Within PET-OMat-S (machine-learned potential), PdAu5Ga2Bi2 (P3m1) (remark: doubtful: it relaxed to a cell whose proportions differ from the given one's by over 8%) is found to have an elastic modulus C44 of 6.86 GPa, a Poisson's ratio (Hill) of 0.450, a longitudinal sound velocity vl (polycrystalline) of 2.463 km/s, a vt (polycrystal) of 0.741 km/s and a Debye temperature (elastic) of 88.73 K. Within SG4, AgLa2Si (Fm-3m, No. 225) (remark: doubtful: differences from other cells or methods may come from unequal k-meshes, smearings or other settings) is found to have a modulus of rigidity (Hill average) of 21.72 GPa, an E_VRH of 58.57 GPa, an elastic modulus C11 of 82.83 GPa, an elastic modulus C12 of 55.34 GPa and an elastic modulus C44 of 29.50 GPa. SnTaTiS6 (Cm, No. 8) was studied in rev-vdW-DF2, where its average DOS within approximately ±0.2 eV of the Fermi level equals 0.283 states/eV per atom. Within mBEEF, MgPb2SbAs (Cmc21, No. 36) (remark: doubtful) is found to have an electron band mass of 0.40 mₑ. Mg5MnS6 (C2/m) was studied in PBEsol+DMFT, where its theoretical Eg equals 2.93 eV. Within r²SCAN, SnTi7 (I4/mmm, No. 139) (remark: doubtful) is found to have a vt (polycrystal) of 2.744 km/s and a Debye temperature (elastic) of 350.9 K. InFeSc2 (P4/mmm, No. 123) was studied in r²SCAN (remark: without LO-TO splitting), where its ω_max(Γ) equals 304 cm-1. Within r²SCAN, K2N2Cl (C2/m, No. 12) (+1.5% uniaxial strain along [100]) is found to have an average volume per atom of 23.5 Å3/atom. Within r²SCAN, GaInB2As4 (Cm, No. 8) (at 2.5 GPa) is found to have an average volume per atom of 18.5 Å3/atom. CoSmGe (P4/nmm, No. 129) (on the lattice of SmCoSi) was studied in mBEEF, where its net spin moment equals 2.11 μ_B/atom. Within GGA-PBEsol, KTaO2 (P63/mmc) is found to have a formation enthalpy of -2.19 eV atom⁻¹. PdMn3 (Imm2, No. 44) was studied in GGA-PBEsol, where its formation enthalpy equals 0.13 eV atom⁻¹. Al3Ga5TeSe7 (P3m1, No. 156) (-1.5% biaxial strain in the (0001) plane) was studied in SCAN, where its electron band mass equals 0.58 mₑ. Within MS-PBEl, Al2SeS (P21/m) (on the lattice of Ga2SeS) (remark: doubtful) is found to have an electron band mass of 0.43 mₑ. TaCsI6 (C2/m, No. 12) was studied in mBEEF, where its theoretical smallest valence-to-conduction band gap at the same k-point equals 1.401 eV. Within SOGGA11, CrLaCl2F4 (I4/mmm, No. 139) (+1% biaxial strain in the (001) plane) is found to have a largest on-site spin moment of 2.775 μ_B, a magnetocrystalline anisotropy energy E_MCA (positive favors an easy axis) of 0.004 meV atom⁻¹, a MCA energy density (+ easy axis, − easy plane) of 0.026 MJ/m³ and an orbital moment m_orb of the most strongly magnetic element of -0.047 μ_B.